First-principles data

Crystal  Symmetry  Case  Theory  Remark  Result
Ge(111) terminated with 1 ML H (one per top Ge atom) and carrying an extra 1.6 H/nm²  -  reaction 1/2 H2(g) → H(surface), 1.25 nm² surface cell  RPBE//r2SCAN+rVV10  r2SCAN+rVV10 missed its lab check on metals; a rebuilt layer, which a real surface needn't reach  mean ΔE_rxn from zero up to this coverage 0.43 eV
wurtzite ZnO  P63mc  Li on Zn's site next to a vacancy of Zn, charge -1, spin 1, about C1 symmetry, nucleus: Zn with 4 O at 1.95 to 1.97 Å, 1.97 Å from the atom with the most spin, the higher in isotropic coupling's size of 2 such  r2SCAN on HSE06 geometries  the isotropic part lacks core polarization  ⁶⁷Zn isotropic hyperfine interaction A_iso -11.9 MHz; axial hyperfine parameter b(⁶⁷Zn) (where A∥ = a + 2b) -1.20 MHz